1. TaNiGe (space group Pnma, No. 62), (0 0 1) face, 3.6 Å film: HSE06 electronic density of states near the Fermi level (within about 0.2 eV) 0.499 states/eV per atom
2. B11 TiAg (space group P4/nmm, No. 129), Sn_Ag defect, 1 in 16: r2SCAN+SOC electronic density of states near the Fermi level (within about 0.4 eV) 0.552 states/eV per atom
3. CsNaSb (space group I4/mmm, No. 139), (1 0 0) face, 10.9 Å film: optPBE-vdW work function 2.7 eV
4. PtNb₂S₆, nanosheet: WC work function 5.6 eV
5. VZrCN (space group R-3m): r²SCAN lattice parameter along the a axis 3.113 Å, c 30.40 Å, ρ 6.566 g/cc, avg. NN distance rNN 2.172 Å, shortest interatomic distance 2.104 Å
6. In₃GaAl₄As₈ (space group Cm, No. 8), Si_In defect (site 3 of 3), 1 in 6: r²SCAN (remark: doubtful: the moment doesn't fit the electron count, so bands are partly filled on this k-mesh) cell spin magnetic moment 0.552 μB, maximum local spin moment 0.098 μB
7. Cd2Ir2AlSn3 (space group Cm): PET-MAD-S 1.6 (machine-learned potential) volume 20 A^3/atom
8. LiCaGaN₂ (space group P2₁/c, No. 14), (0 1 0) face, 10.3 Å film: HSE06 CBM depth below vacuum 1.7 eV
9. Fe3GeTe2 (space group P63/mmc), sheet, 2 layers: rVV10 electronic density of states near the Fermi level (within about 0.2 eV) 0.692 states/eV per atom, spin polarization ratio near the Fermi energy 0.61 %, maximum local spin moment 2.499 μB
10. MnB2TiO6 (space group R-3): LDA (remark: doubtful: it includes the strain energy of another functional's geometry) E_f -2.7 eV atom⁻¹
11. Ag₈Cu (space group P-31m, No. 162): SevenNet-l3i5 (machine-learned potential) (remark: without LO-TO splitting) highest-frequency Γ mode without LO–TO splitting 152 cm^-1
12. AlB2-type MgB₂, (10-11) face, 12.7 Å film: GGA-PBEsol E_surf 2.0 J/m²